Computed values

crystal	system	functional	remark	result
O3 on clean, adsorbate-free zinc-blende ZnS(110)	coverage 0.82 per nm², reacted: split into 3 × O (on S and Zn), 2 O-O bonds opened	rev-vdW-DF2//r2SCAN+rVV10	the same calculation in r2SCAN+rVV10 missed its lab check; other products may be lower	reactive adsorption energy relative to the gas-phase molecule (negative = exothermic) -6.17 eV
amorphous indium-gallium oxide (3:1 In:Ga)	O atom (bonded to 3 In; to 4 In without the defect; 1.98 Å from the defect) at an O vacancy (charge +2; the missing O was bonded to 3 In and 1 Ga; nearest metals In at 2.0 Å, In at 2.0 Å, Ga at 2.2 Å, In at 2.6 Å and Ga at 3.7 Å)	r²SCAN	such values missed their lab check; a learned potential made the glass	C_Q(¹⁷O) 4.66 MHz; asymmetry parameter η of the electric field gradient tensor 0.70